Simulation summary

According to r2SCAN+D3(BJ), a two-dimensional structure of BiSbSe2Te has a theoretical Eg^dir of 1.401 eV.